r²SCAN+rVV10 gives an N atom (bonded to 2 C and Si, and to Al of the surface) of intact adsorbed SiMe3(NMe2) on a-Al2O3 functionalized with OH at 7.2 groups/nm² (surface coverage 0.90 nm⁻²) (remark: one small patch, and a learned potential made the glass; the surface is metastable, as it has a lower form) a bonded N–C distance of 1.49 Å, a bonded N–Si distance of 1.84 Å, a N–Al bond length to the surface of 2.12 Å and a height relative to the topmost heavy atom of the surface before adsorption of 0.2 Å.

r²SCAN+rVV10 gives an N atom (in C12H29N3Ta; bonded to 2 C and Ta, and to Ti of the surface) of reacted Ta(NtBu)(NEt2)3 (split into C12H29N3Ta (on Si and Ti) and C4H10N (on Si and Ti)) on pristine (001) facet of C54-type TiSi2 (surface coverage 0.64 nm⁻²) (remark: the thin slab distorts; the surface is metastable, as it has a lower form; other products may be lower) a bonded N–C distance of 1.49 Å, a bonded N–Ta distance of 2.19 Å, a N–Ti bond length to the surface of 2.16 Å and a height relative to the topmost heavy atom of the surface before adsorption of 2.3 Å.

r²SCAN+rVV10 predicts that an N atom (bonded to 2 C and Si, and to Si of the surface) of intact adsorbed SiMe3(NMe2) on surface of dried amorphous SiO2, with exposed Si atoms under strain and 1.4 free OH per square nanometre (surface coverage 0.69 nm⁻²) (remark: one small patch, and a learned potential made the glass; the surface is metastable, as it has a lower form) has a bonded N–C distance of 1.50 Å, a bonded N–Si distance of 1.87 Å, a N–Si bond length to the surface of 1.94 Å and a height relative to the topmost heavy atom of the surface before adsorption of 0.2 Å.

r²SCAN+rVV10 predicts that an N atom (bonded to 2 C and Ti, and to Si of the surface; one of 2 alike) of intact adsorbed Ti(NMe2)4 on pristine p(2×2)-reconstructed Si(100) with buckled dimers (surface coverage 0.85 nm⁻²) (remark: partly dissociated, with a bond stretched by over 18%) has a bonded N–C distance of 1.48 Å, a bonded N–Ti distance of 2.27 Å, a N–Si bond length to the surface of 1.85 Å and a height relative to the topmost heavy atom of the surface before adsorption of 1.4 Å.